| Compound | Space group | Case | Functional | Remark | Volume per atom [A^3/atom] |
|---|---|---|---|---|---|
| HfVCrN₃ | P3m1, no. 156 | at a pressure of 4.5 GPa | PBE | doubtful: the cell's symmetry or starting geometry may have kept it from a lower structure | 9.6 |